{"formula": "C2 Hf4 N5 Zr3", "sg": "No. 1", "xc": "r2SCAN", "lattice parameter a [Å]": 3.247, "unit-cell parameter b [Å]": 3.248, "c-axis lattice parameter [Å]": 18.60}
{"formula": "Ta2O5 (tantalum(V) oxide)", "sg": "No. 65", "case": "Ru substitutional on Ta, substitution level 1/8", "xc": "HSE06", "lattice parameter a [Å]": 3.840, "unit-cell parameter b [Å]": 12.91, "c-axis lattice parameter [Å]": 3.833, "average distance from the impurity site to the 6 nearest atoms [Å]": 1.935, "ΔV/V (per-atom volumes) [%]": -1.139}
{"formula": "Ag-Zn-Ga compound AgZn7Ga4", "sg": "No. 164", "case": "Mg substitutional on Ag, substitution level 1/4", "xc": "r2SCAN", "lattice parameter a [Å]": 2.905, "c-axis lattice parameter [Å]": 25.75, "average distance from the impurity site to the 12 nearest atoms [Å]": 2.853, "ΔV/V (per-atom volumes) [%]": 0.369}
{"formula": "Ca2Pd6Si", "sg": "R-3m", "xc": "r2SCAN", "lattice parameter a [Å]": 5.814, "c-axis lattice parameter [Å]": 16.11}